Relaxed structures from a DFT study of HN(CH3)2 adsorbed on Al-terminated γ-TiAl(110) precovered with 8.8 C per nm²

They can include metastable forms and reference structures, such as a clean host or a free molecule. Learned potentials proposed many of the starting structures, and made any amorphous part.

A slab (Al48C14H7NTi36), relaxed in rev-vdW-DF2 with the first 48 atoms held:
106
Lattice="12.1905 0 0 -4.0635 11.2331 0 0 0 25" pbc="T T F"
Al 0 1.404 6
Al 4.064 1.404 6
Al 8.127 1.404 6
Al 0 4.212 6
Al 4.064 4.212 6
Al 8.127 4.212 6
Al 0 7.021 6
Al 4.064 7.021 6
Al 8.127 7.021 6
Al 0 9.829 6
Al 4.064 9.829 6
Al 8.127 9.829 6
Ti 2.032 0 7.404
Ti 6.095 0 7.404
Ti 10.159 0 7.404
Ti 2.032 2.808 7.404
Ti 6.095 2.808 7.404
Ti 10.159 2.808 7.404
Ti -2.032 5.617 7.404
Ti 2.032 5.617 7.404
Ti 6.095 5.617 7.404
Ti -2.032 8.425 7.404
Ti 2.032 8.425 7.404
Ti 6.095 8.425 7.404
Al 0 1.404 8.808
Al 4.064 1.404 8.808
Al 8.127 1.404 8.808
Al 0 4.212 8.808
Al 4.064 4.212 8.808
Al 8.127 4.212 8.808
Al 0 7.021 8.808
Al 4.064 7.021 8.808
Al 8.127 7.021 8.808
Al 0 9.829 8.808
Al 4.064 9.829 8.808
Al 8.127 9.829 8.808
Ti 2.032 0 10.212
Ti 6.095 0 10.212
Ti 10.159 0 10.212
Ti 2.032 2.808 10.212
Ti 6.095 2.808 10.212
Ti 10.159 2.808 10.212
Ti -2.032 5.617 10.212
Ti 2.032 5.617 10.212
Ti 6.095 5.617 10.212
Ti -2.032 8.425 10.212
Ti 2.032 8.425 10.212
Ti 6.095 8.425 10.212
Al 8.099 7.022 11.449
Al 8.122 9.832 11.405
Al -0.01 1.596 11.453
Al 8.076 4.088 11.494
Al 4.081 1.313 11.626
Al 0.043 4.3 11.55
Al 4.176 7.02 11.6
Al 8.174 1.323 11.676
Al 4.114 4.346 11.7
Al -0.055 6.998 11.665
Al -0.068 9.856 11.712
Al 4.09 9.759 11.819
C 4.095 2.794 13.015
Ti 10.234 2.951 12.993
Ti 1.424 0.082 13.059
Ti 10.686 0.219 13.136
Ti 2.025 2.72 13.115
Ti 6.16 2.744 13.074
Ti 2.131 5.836 13.142
Ti 6.547 8.54 13.107
Ti 6.398 5.591 13.166
Ti 2.114 11.043 13.243
Ti 9.374 5.531 13.284
C 4.233 5.94 13.396
Ti -2.567 8.421 13.39
C -0.093 1.738 13.543
C 7.942 4.083 13.54
C 7.932 7.031 13.527
C 8.063 9.915 13.457
Ti 1.158 8.382 13.749
C 3.027 9.351 13.803
Al 8.363 1.452 14.338
C 1.804 4.291 14.351
Al -0.396 6.33 14.408
Al 4.015 7.659 14.405
Al -0.525 10.274 14.437
Al 3.878 4.277 14.55
C -0.786 8.3 14.485
C -1.479 4.626 14.6
Al 4.653 10.178 14.636
C 2.445 0.759 14.664
Al 4.266 1.591 14.701
Al 0.087 3.454 14.941
C 5.705 8.546 15.038
Al 8.995 3.773 15.254
Al 7.416 9.848 15.442
Al 0.559 1.018 15.499
Al 7.203 7.212 15.504
H 6.398 3.52 16.825
H 7.962 5.297 16.853
N 8.344 4.331 17.044
C 7.215 3.514 17.561
H 10.19 5.17 17.645
H 7.553 2.48 17.711
C 9.445 4.463 18.032
H 9.923 3.484 18.179
H 6.854 3.931 18.514
H 9.052 4.827 18.992

A slab (Al48C14H7NTi36), relaxed in rev-vdW-DF2 with the first 48 atoms held:
106
Lattice="12.1905 0 0 -4.0635 11.2331 0 0 0 25" pbc="T T F"
Al 0 1.404 6
Al 4.064 1.404 6
Al 8.127 1.404 6
Al 0 4.212 6
Al 4.064 4.212 6
Al 8.127 4.212 6
Al 0 7.021 6
Al 4.064 7.021 6
Al 8.127 7.021 6
Al 0 9.829 6
Al 4.064 9.829 6
Al 8.127 9.829 6
Ti 2.032 0 7.404
Ti 6.095 0 7.404
Ti 10.159 0 7.404
Ti 2.032 2.808 7.404
Ti 6.095 2.808 7.404
Ti 10.159 2.808 7.404
Ti -2.032 5.617 7.404
Ti 2.032 5.617 7.404
Ti 6.095 5.617 7.404
Ti -2.032 8.425 7.404
Ti 2.032 8.425 7.404
Ti 6.095 8.425 7.404
Al 0 1.404 8.808
Al 4.064 1.404 8.808
Al 8.127 1.404 8.808
Al 0 4.212 8.808
Al 4.064 4.212 8.808
Al 8.127 4.212 8.808
Al 0 7.021 8.808
Al 4.064 7.021 8.808
Al 8.127 7.021 8.808
Al 0 9.829 8.808
Al 4.064 9.829 8.808
Al 8.127 9.829 8.808
Ti 2.032 0 10.212
Ti 6.095 0 10.212
Ti 10.159 0 10.212
Ti 2.032 2.808 10.212
Ti 6.095 2.808 10.212
Ti 10.159 2.808 10.212
Ti -2.032 5.617 10.212
Ti 2.032 5.617 10.212
Ti 6.095 5.617 10.212
Ti -2.032 8.425 10.212
Ti 2.032 8.425 10.212
Ti 6.095 8.425 10.212
Al 8.099 7.022 11.449
Al 8.122 9.832 11.405
Al -0.01 1.596 11.453
Al 8.076 4.089 11.494
Al 4.081 1.313 11.626
Al 0.043 4.301 11.55
Al 4.176 7.02 11.6
Al 8.174 1.323 11.676
Al 4.114 4.346 11.7
Al -0.055 6.998 11.665
Al -0.068 9.856 11.712
Al 4.09 9.759 11.819
C 4.095 2.794 13.016
Ti 10.233 2.951 12.993
Ti 1.423 0.083 13.059
Ti 10.686 0.22 13.136
Ti 2.025 2.721 13.115
Ti 6.161 2.745 13.074
Ti 2.131 5.836 13.142
Ti 6.547 8.54 13.106
Ti 6.398 5.592 13.165
Ti 2.114 11.044 13.243
Ti 9.374 5.532 13.284
C 4.233 5.941 13.396
Ti -2.568 8.421 13.391
C -0.093 1.739 13.543
C 7.942 4.084 13.54
C 7.932 7.032 13.527
C 8.063 9.915 13.457
Ti 1.158 8.383 13.749
C 3.027 9.352 13.804
Al 8.363 1.452 14.339
C 1.804 4.291 14.352
Al -0.396 6.331 14.409
Al 4.014 7.66 14.405
Al -0.525 10.275 14.437
Al 3.878 4.278 14.55
C -0.787 8.301 14.486
C -1.48 4.627 14.601
Al 4.652 10.178 14.636
C 2.445 0.76 14.664
Al 4.266 1.591 14.701
Al 0.087 3.455 14.941
C 5.705 8.547 15.038
Al 8.994 3.774 15.255
Al 7.415 9.849 15.442
Al 0.559 1.019 15.499
Al 7.204 7.214 15.504
H 6.386 3.553 16.812
H 7.973 5.308 16.853
N 8.343 4.335 17.043
C 7.2 3.533 17.551
H 7.524 2.493 17.698
H 10.198 5.147 17.654
C 9.441 4.45 18.036
H 9.903 3.464 18.184
H 6.841 3.95 18.504
H 9.048 4.819 18.995

A slab (Al48C14H7NTi36), relaxed in rev-vdW-DF2 with the first 48 atoms held:
106
Lattice="12.1905 0 0 -4.0635 11.2331 0 0 0 25" pbc="T T F"
Al 0 1.404 6
Al 4.064 1.404 6
Al 8.127 1.404 6
Al 0 4.212 6
Al 4.064 4.212 6
Al 8.127 4.212 6
Al 0 7.021 6
Al 4.064 7.021 6
Al 8.127 7.021 6
Al 0 9.829 6
Al 4.064 9.829 6
Al 8.127 9.829 6
Ti 2.032 0 7.404
Ti 6.095 0 7.404
Ti 10.159 0 7.404
Ti 2.032 2.808 7.404
Ti 6.095 2.808 7.404
Ti 10.159 2.808 7.404
Ti -2.032 5.617 7.404
Ti 2.032 5.617 7.404
Ti 6.095 5.617 7.404
Ti -2.032 8.425 7.404
Ti 2.032 8.425 7.404
Ti 6.095 8.425 7.404
Al 0 1.404 8.808
Al 4.064 1.404 8.808
Al 8.127 1.404 8.808
Al 0 4.212 8.808
Al 4.064 4.212 8.808
Al 8.127 4.212 8.808
Al 0 7.021 8.808
Al 4.064 7.021 8.808
Al 8.127 7.021 8.808
Al 0 9.829 8.808
Al 4.064 9.829 8.808
Al 8.127 9.829 8.808
Ti 2.032 0 10.212
Ti 6.095 0 10.212
Ti 10.159 0 10.212
Ti 2.032 2.808 10.212
Ti 6.095 2.808 10.212
Ti 10.159 2.808 10.212
Ti -2.032 5.617 10.212
Ti 2.032 5.617 10.212
Ti 6.095 5.617 10.212
Ti -2.032 8.425 10.212
Ti 2.032 8.425 10.212
Ti 6.095 8.425 10.212
Al 8.06 4.081 11.447
Al 8.097 7.046 11.413
Al 8.112 9.89 11.435
Al -0.051 1.581 11.502
Al 4.119 7.075 11.522
Al 4.105 1.345 11.675
Al 8.205 1.297 11.672
Al 4.145 4.212 11.721
Al 0.032 4.27 11.661
Al -0.059 6.976 11.659
Al -0.035 9.83 11.683
Al 4.155 9.752 11.86
Ti 9.542 5.545 13.03
Ti 1.489 0.13 13.072
Ti 2.131 2.734 13.127
Ti 10.065 2.949 13.139
Ti 2.123 5.662 13.062
C 4.253 5.825 13.082
Ti 6.278 2.749 13.188
C 4.21 2.751 13.19
Ti 6.638 8.497 13.161
Ti 6.554 5.617 13.274
Ti -2.46 8.443 13.296
Ti 2.119 10.908 13.268
Ti 10.759 0.222 13.405
C 8.03 4.093 13.436
C 8.145 7.035 13.455
C 8.15 9.925 13.495
C -0.002 1.742 13.574
Ti 1.262 8.275 13.718
C 3.163 9.269 13.819
Al 3.931 7.417 14.34
Al -0.456 10.221 14.338
Al -0.385 6.331 14.403
C -0.704 8.276 14.422
C 6.419 1.246 14.513
Al 4.203 4.379 14.467
C -1.528 4.671 14.518
C 2.647 0.732 14.62
Al 8.386 1.39 14.648
Al 0.194 3.702 14.607
Al 4.854 9.868 14.724
Al 4.468 1.567 14.891
C 5.742 8 14.913
Al 8.744 4.317 15.336
Al 0.84 1.272 15.475
Al 7.538 7.174 15.472
Al 8.084 9.833 15.535
N 4.446 1.896 16.916
H 5.697 3.608 16.932
H 3.594 2.459 17.058
H 3.343 0.127 17.312
H 6.514 2.068 17.288
H 1.061 11.192 17.418
C 5.601 2.651 17.463
C 4.269 0.611 17.646
H 5.471 2.828 18.542
H 4.226 0.786 18.732

A slab (Al48C12Ti36), relaxed in rev-vdW-DF2 with the first 48 atoms held:
96
Lattice="12.1905 0 0 -4.0635 11.2331 0 0 0 25" pbc="T T F"
Al 0 1.404 6
Al 4.064 1.404 6
Al 8.127 1.404 6
Al 0 4.212 6
Al 4.064 4.212 6
Al 8.127 4.212 6
Al 0 7.021 6
Al 4.064 7.021 6
Al 8.127 7.021 6
Al 0 9.829 6
Al 4.064 9.829 6
Al 8.127 9.829 6
Ti 2.032 0 7.404
Ti 6.095 0 7.404
Ti 10.159 0 7.404
Ti 2.032 2.808 7.404
Ti 6.095 2.808 7.404
Ti 10.159 2.808 7.404
Ti -2.032 5.617 7.404
Ti 2.032 5.617 7.404
Ti 6.095 5.617 7.404
Ti -2.032 8.425 7.404
Ti 2.032 8.425 7.404
Ti 6.095 8.425 7.404
Al 0 1.404 8.808
Al 4.064 1.404 8.808
Al 8.127 1.404 8.808
Al 0 4.212 8.808
Al 4.064 4.212 8.808
Al 8.127 4.212 8.808
Al 0 7.021 8.808
Al 4.064 7.021 8.808
Al 8.127 7.021 8.808
Al 0 9.829 8.808
Al 4.064 9.829 8.808
Al 8.127 9.829 8.808
Ti 2.032 0 10.212
Ti 6.095 0 10.212
Ti 10.159 0 10.212
Ti 2.032 2.808 10.212
Ti 6.095 2.808 10.212
Ti 10.159 2.808 10.212
Ti -2.032 5.617 10.212
Ti 2.032 5.617 10.212
Ti 6.095 5.617 10.212
Ti -2.032 8.425 10.212
Ti 2.032 8.425 10.212
Ti 6.095 8.425 10.212
Al 8.1 7.028 11.435
Al 8.113 9.839 11.412
Al -0.022 1.593 11.467
Al 8.077 4.081 11.455
Al 4.076 1.308 11.63
Al 0.038 4.307 11.571
Al 4.189 7.024 11.614
Al 8.179 1.31 11.693
Al 4.122 4.354 11.698
Al -0.054 7.002 11.67
Al -0.062 9.856 11.712
Al 4.104 9.753 11.857
Ti 6.156 2.733 13.023
C 4.078 2.804 13.003
Ti 10.217 2.971 13.019
Ti 1.42 0.078 13.065
Ti 2.005 2.721 13.129
Ti 2.148 5.841 13.13
Ti 6.555 8.516 13.118
Ti 10.678 0.227 13.185
Ti 9.445 5.521 13.181
Ti 6.464 5.555 13.184
Ti 2.131 11.048 13.268
C 4.256 5.936 13.415
Ti -2.561 8.417 13.395
C 7.996 4.02 13.463
C 7.983 7.008 13.495
C 8.061 9.905 13.462
C -0.1 1.738 13.561
Ti 1.189 8.392 13.738
C 3.051 9.364 13.887
C 1.774 4.31 14.346
Al 8.339 1.566 14.41
Al -0.367 6.323 14.411
Al 4.056 7.654 14.432
Al -0.514 10.275 14.433
Al 3.862 4.271 14.542
C -1.488 4.63 14.55
C -0.757 8.295 14.459
C 2.449 0.761 14.66
Al 4.273 1.595 14.688
Al 4.707 10.176 14.678
Al 0.066 3.446 14.963
C 5.767 8.485 15.061
Al 8.811 4.037 15.358
Al 0.561 1.003 15.514
Al 7.377 7.131 15.48
Al 7.481 9.771 15.465
